Formula & Symmetry & System & Functional & Remark & Result & experimental value \\
\hline
VTlF8 & Amm2 & +2% uniaxial strain along [001] & LDA & - & theoretical smallest direct gap 2.057 eV & - \\
Bi2O2Se & I4/mmm & - & WC & - & theoretical smallest direct gap 1.337 eV & - \\
WMg2O5 & Cmcm & - & HSE06 & - & theoretical smallest direct gap 4.207 eV; median energy of the optical transitions 8.483 eV & - \\
Sn2PtS3Se3 & P3m1 & +0.5% uniaxial strain along [1-100] & r2SCAN+D3(BJ) & - & theoretical smallest direct gap 1.446 eV & - \\
Sn3TiSSe7 & Pm & -1.6% biaxial strain in the (001) plane & MGGAC & doubtful: the gap is so narrow that the bands may be crossed or inverted & theoretical smallest direct gap 0.641 eV & - \\
PTeF3 & Pmn2_1 & at 8 GPa & HSE06+D3 & - & theoretical smallest direct gap 3.084 eV; hole mass (harmonic mean over directions) 0.682 m_e & - \\
CsBrF2 & R-3m & - & HSE06 & - & theoretical smallest direct gap 4.988 eV & - \\
C24H15F6O8BiS8 & P-1 & - & revM06 & - & theoretical smallest direct gap 2.118 eV & - \\
SNAS (Sr3Al3Si2NbO14) & - & - & r2SCAN & - & theoretical smallest direct gap 4.540 eV & - \\
Cu2SrO2 & I4_1/amd & +1.5% biaxial strain in the (110) plane & HSE06 & - & theoretical smallest direct gap 3.138 eV & unstrained Cu2SrO2 (I41/amd): band gap 3.3 eV (298 K) \\
AlGa7Se5S3 & P3m1 & +4.5% shear strain between [1-100] and [11-20] & r2SCAN+D3(BJ) & - & theoretical smallest direct gap 1.715 eV & - \\
S & Pnnm & -3% biaxial strain in the (001) plane & r2SCAN+D3(BJ) & - & theoretical smallest direct gap 2.425 eV & - \\